Computed values

We ran DFT-PBEsol on triclinic In4AlBi4Sb (P1) and found that its density of states N(E) averaged over approximately EF ± 0.4 eV is 0.089 states/eV per atom and its enthalpy of mixing ΔH_mix from the I-4 end members In4AlSb5 and In4AlBi5 is 1.381 meV/atom.
When monoclinic La4SeS3At4 (Cm) is calculated with r2SCAN+D3(BJ), the cell volume per atom is 37 Å³/atom.
We ran DFT-PBEsol on monoclinic Au4CuIn (C2/m) and found that its density of states N(E) averaged over approximately EF ± 0.2 eV is 0.306 states/eV per atom, its Drude ħω_p (rms average over x, y and z) is 8.082 eV and its orientationally averaged ρλ figure of merit is 8.939 10⁻¹⁶ Ω m².
We ran DFT (LDA) on trigonal Pb2Ge7Si3 (P3m1) and found that its density of states N(E) averaged over approximately EF ± 0.4 eV is 0.178 states/eV per atom.
When V6PdSb (Pm-3) is calculated with MACE-MPA-0 (machine-learned potential), the formation energy is -0.1 eV/atom.
We ran PBE0 on hexagonal NaAlAsH (P6_3mc) and found that its C33 is 43.99 GPa, its C44 is 19.58 GPa, its Poisson's ratio (Voigt–Reuss–Hill average) is 0.222, its polycrystalline longitudinal elastic wave velocity vl is 5.121 km/s, its aggregate shear-wave velocity VS is 3.061 km/s and its Debye temperature from elastic constants is 379.8 K.
We ran WC on KLi2Bi (Pmmn) (remark: doubtful: the gap is so narrow that the bands may be inverted) and found that its hole effective mass (harmonic mean over directions) is 0.136 m₀.
We ran DFT (r2SCAN) on CdCN2 (R-3m) (-1.5% biaxial strain in the (11-20) plane) and found that its lowest ω_opt(Γ) (< 0 if imaginary) is 204.2 cm^-1, its orientation-averaged phonon thermal conductivity at 300 K is 7.789 W m⁻¹ K⁻¹, its κph(300 K) perpendicular to the c axis is 6.812 W m⁻¹ K⁻¹, its c-axis lattice thermal conductivity at 300 K is 9.743 W m⁻¹ K⁻¹ and its isotropic average of the lattice thermal conductivity tensor at 300 K in the absence of isotopic disorder is 7.862 W m⁻¹ K⁻¹.
We ran DFT (LDA) on monoclinic Hg2SnGeAs2P2 (C2) and found that its formation energy is 0.0 eV/atom.
We ran SG4 on trigonal SrCaNCl (P-3m1) and found that its average electron effective mass is 0.76 m₀.
When MgAg2Cu (I4/mmm) (+2.4% biaxial strain in the (110) plane, other dimensions held) is calculated with DFT (r2SCAN), the lowest ω_opt(Γ) (< 0 if imaginary) is 78.97 cm^-1.
We ran hybrid DFT (HSE06) on cubic HgPb3S4 (P-43m) and found that its calculated band-gap energy is 0.7 eV.